Calculated properties

[HLE17] Sr7H12Br2 in P-6, neutral Br vacancy (15-fold site), 63-atom cell: net spin moment of the cell = 1 μB, largest spin moment on one atom = 0.022 μB
[HISS] K2HOBr in P21/m, (010) surface, 6.3 Å film: calculated smallest direct gap = 5.061 eV
[DFT (r2SCAN)] magnesium molybdenum nitride (Mg3MoN4) in Pmn2_1, No. 31, Ga at the Mg position (site 1 of 2), sublattice concentration 1/12: net spin moment of the cell = 1 μB, largest spin moment on one atom = 0.238 μB
[r²SCAN+rVV10] MgTe in F-43m: hole mass (harmonic mean over directions) = 0.452 m_e
[r²SCAN+SOC] yttrium telluride (YTe2) in P4/nmm, No. 129, (100) face, 19.7 Å thick film: work function = 5.36 eV
[HSEsol+SOC] InGa5Sb6 in R3: calculated gap between filled and empty levels = 0.167 eV
[hybrid DFT (HSE06)] Pd4Ge in Cmmm, neutral H interstitial, 30-atom cell: density of states within about 0.4 eV of the Fermi level = 0.300 states/eV per atom
[DFT (r2SCAN)] lithium niobate-type MgTiO3, Mo at the Ti position, sublattice concentration 1/8: net spin moment of the cell = 1.999 μB, largest spin moment on one atom = 1.553 μB
[DFT (r2SCAN)] Sr4SbP2 in I-42d, neutral Sb-on-P antisite, 28-atom cell: mean outward shift of the defect site's first shell of neighbours = 0.121 Å, largest shift of a host atom = 0.172 Å
[MEAM (force field)] V(001) surface in Pm-3n, No. 223, 6.5 Å thick film: surface energy = 2.39 J/m² [measured: V (bcc, Im-3m): mean surface energy = 2.5 J/m²]
[rVV10] plutonium nickel carbide (PuNiC2) in Amm2, No. 38, (010) face, 9.0 Å thick film: surface energy = 2.08 J/m²
[SOGGA] hafnium nickel arsenide (Hf2Ni9As) in P4/mmm, No. 123, Bi at the As position, sublattice concentration 1/4 (remark: doubtful: it includes the strain energy of another functional's geometry): substitution energy = 1.52 eV